HSE06 hybrid DFT predicts that GaPd₆Te (space group P4/mmm, #123) has a formation energy of -0.5 eV/atom.
DFT (PBEsol) predicts that Ti₄Ir₂Si₃Ge (space group Immm, #71) has a formation energy of -0.9 eV/atom.